{"compound": "Ge2 Mo1 Nb1 Sb2", "space_group": "Pmma, no. 51", "method": "r2SCAN", "modulus of rigidity [GPa]": 82, "elastic modulus [GPa]": 204}
{"compound": "Ge2 Lu6 Pd1 Si10 Th1", "space_group": "Pm, no. 6", "method": "r2SCAN", "mass density [g/cm3]": 7.95, "energy above the convex hull of competing phases [meV atom⁻¹]": 51, "cohesive energy (E_coh) [eV atom⁻¹]": 5.17, "density of states at the Fermi level [per eV per atom]": 0.47}
{"compound": "O11 Sr12", "space_group": "P2/m, no. 10", "method": "r2SCAN", "mass density [g/cm3]": 4.86, "cohesive energy (E_coh) [eV atom⁻¹]": 5.07, "density of states at the Fermi level [per eV per atom]": 0.10}
{"compound": "Al2 C5 Y4", "space_group": "P2/m, no. 10", "method": "r2SCAN", "mass density [g/cm3]": 4.61, "energy above the convex hull of competing phases [meV atom⁻¹]": 38, "cohesive energy (E_coh) [eV atom⁻¹]": 6.08, "density of states at the Fermi level [per eV per atom]": 0.15}
{"compound": "Bi3 Lu1 O6", "space_group": "R3̄, no. 148", "method": "HSE06", "magnetic moment per atom [μ_B/atom]": 0.00}
{"compound": "BaAc5Te8", "space_group": "I-4", "system": "neutral Te vacancy", "method": "r2SCAN+rVV10", "change in net spin moment caused by a single vacancy [Bohr magnetons]": 0.00}
{"compound": "I3 Tl1", "space_group": "Cmcm, no. 63", "method": "r2SCAN+rVV10", "magnetic moment per atom [μ_B/atom]": 0.00}
{"compound": "Bi1 O3 Y3", "space_group": "Pm3̄n, no. 223", "method": "r2SCAN", "mass density [g/cm3]": 6.63, "energy above the convex hull of competing phases [meV atom⁻¹]": 116, "cohesive energy (E_coh) [eV atom⁻¹]": 6.27}
{"compound": "VSbO5", "space_group": "P212121", "method": "r2SCAN", "E_f [eV atom⁻¹]": -1.98}
{"compound": "C36 Ge1 Si35", "space_group": "P3m1, no. 156", "system": "neutral silicon vacancy", "method": "r2SCAN", "change in net spin moment caused by a single vacancy [Bohr magnetons]": 0.22}
{"compound": "Ca7Mg2Sb2Te6", "space_group": "R-3m", "system": "(12-32) surface", "method": "r2SCAN+rVV10", "surface formation energy [J m⁻²]": 0.57}
{"compound": "CdSn2O2(PO4)2", "space_group": "P21/c", "method": "r2SCAN+rVV10", "magnetic moment per atom [μ_B/atom]": 0.00}
{"compound": "Ag3 K3 Na2 O12 Sn4", "space_group": "C2/m, no. 12", "method": "r2SCAN", "bulk modulus [GPa]": 96}
{"compound": "Fe2 Mn1 O24 P5 S1 Sb2", "space_group": "P1, no. 1", "method": "r2SCAN+U", "volume [Å³ per atom]": 12.7}
{"compound": "Ag3TaTe3Se", "space_group": "R3m", "system": "Hf on Ta's site", "method": "a hydrogen-like model (on r2SCAN's band mass)", "remark": "a hydrogen-like estimate", "E_A − E_V [eV]": 0.16, "ionization energy of the deepest defect level, measured from the nearer band edge [eV]": 0.16}
{"compound": "Ca3ZrTi2N6", "space_group": "Pmmn", "method": "r2SCAN", "E_f [eV atom⁻¹]": -1.60}
{"compound": "Ga3 Ir1 Ni1", "space_group": "P3m1, no. 156", "method": "RPBE", "energy of hydrogen adsorption with the revised Perdew–Burke–Ernzerhof (RPBE) functional [eV]": -0.27}
{"compound": "Ag1 In1 S4 Si1(1 0 0) surface", "space_group": "I4̄, no. 82", "method": "r2SCAN", "IP [eV]": 6.57}
{"compound": "GaI3", "space_group": "Cmc21", "method": "r2SCAN", "mass density [g/cm3]": 4.16, "energy above the convex hull of competing phases [meV atom⁻¹]": 19, "cohesive energy (E_coh) [eV atom⁻¹]": 2.21, "lab value": "GaI3 (phase not stated): density = 4.5 g/cm³, cohesive energy = 2.15 eV per atom (heats of formation)"}
{"compound": "N1 O1 Ti4", "space_group": "I4₁md, no. 109", "method": "r2SCAN+rVV10", "particle elongation (Gibbs–Wulff construction)": 1, "flatness of the equilibrium crystal habit": 1.15, "fractional area of the dominant set of symmetry-equivalent faces on the Wulff polyhedron [%]": 62, "area-weighted mean surface energy from the Wulff construction [J m⁻²]": 2.33, "formation energy ΔE_f for a 5 nm crystallite [eV atom⁻¹]": -1.521, "sphericity Ψ of the equilibrium particle shape": 0.93}
{"compound": "C4 Hf9 N6", "space_group": "C2/c, no. 15", "system": "helium interstitial defect", "method": "r2SCAN", "binding energy (BE) of one additional He atom [eV]": -0.65, "volume occupied by a single inserted He atom [Å^3]": 1.6, "net cell magnetic moment change ΔM for one added He atom [Bohr magnetons]": 0.00}
{"compound": "As3 Cs1 Ir2 Ru1(0 0 1) surface", "space_group": "P2₁/m, no. 11", "method": "r2SCAN", "work function Φ [eV]": 3.02}
{"compound": "As1 Fe1 O7 S1", "space_group": "P3̄, no. 147", "method": "r2SCAN+U+rVV10", "modulus of rigidity [GPa]": 43, "elastic modulus [GPa]": 106}
{"compound": "Ba1 H2 S4(1 0 0) surface", "space_group": "P2₁, no. 4", "method": "r2SCAN+rVV10", "ionisation energy I at the semilocal level [eV]": 4.64, "EA (semi-local DFT) [eV]": 2.64}